Computed values

| Compound | Space group | Case | Functional | Result | measured |
|---|---|---|---|---|---|
| orthorhombic Ni$_2$AgIn$_3$ | Cmmm | - | r2SCAN | density of states within about 0.4 eV of the Fermi level 0.441 states/eV per atom | - |
| monoclinic NbWGe$_2$Si$_2$ | C2/m | - | r2SCAN | volume 14.8 Å³/atom | - |
| ZrPbO4 | I41md | (110) surface, 9.8 Å film | LDA | theoretical smallest direct gap 1.320 eV | - |
| cubic CdSn$_3$Te$_4$ | Pm$\bar{3}$m | - | HSE06 | theoretical band gap 0.00 eV | CdSn3Te4 (rock salt, Fm-3m): optical gap = 0.8 eV (film, direct, optical transmittance) |
| monoclinic ordered In$_{0.125}$Ga$_{0.875}$P$_{0.625}$As$_{0.375}$ | Cm | - | HSE06 | theoretical widest gap near the Fermi level 1.950 eV; theoretical gap between filled and empty levels 1.950 eV | - |
| cubic PdAgZn$_2$ | Fm$\bar{3}$m | (110) slab, 8.7 Å film | r2SCAN | work function 4.70 eV | - |
| trigonal Mg$_4$Rh$_2$Ag$_3$ | P$\bar{3}$m1 | neutral antisite silver on the rhodium sublattice, 36-atom cell, from the pure elements | PET-OMAD-S (machine-learned potential) | defect formation energy 0.33 eV | - |
| cubic Ti$_3$In | Fm$\bar{3}$m | neutral interstitial nitrogen atom, 32-atom cell | PBEsol | density of states within about 0.4 eV of the Fermi level 1.356 states/eV per atom; spin polarisation near the Fermi level -6.95 %; largest spin moment on one atom 1.025 μB | - |